NaAl2S3I in Cm; DFT-LDA (remark: doubtful: it includes the strain energy of another functional's geometry); formation energy per atom: -1.19 eV per atom
BaAs in P-62m; optB86b-vdW (remark: doubtful: it includes the strain energy of another functional's geometry); formation energy per atom: -1.11 eV per atom